First-principles data

At the rSCAN level, a sheet of AlBN2 (remark: doubtful: it includes the strain energy of another functional's geometry) shows an energy of mixing from BN and AlN as such sheets of 304.9 meV/atom.
At the RPBE level, a sheet of Al3BN4 (remark: doubtful: it includes the strain energy of another functional's geometry) shows an energy of mixing from BN and AlN as such sheets of 207.2 meV/atom.
At the MS2 level, a sheet of AlB3N4 (remark: doubtful: it includes the strain energy of another functional's geometry) shows an energy of mixing from BN and AlN as such sheets of 277.8 meV/atom.
According to revPBE+D3(BJ), a sheet of AlB2N3 (remark: doubtful: the cell and its end members may not have kept one structure) has an energy of mixing from BN and AlN as such sheets of 123.0 meV/atom.
At the PBE+D4 level, a sheet of Al2BN3 (remark: doubtful: the cell and its end members may not have kept one structure) shows an energy of mixing from BN and AlN as such sheets of 107.1 meV/atom.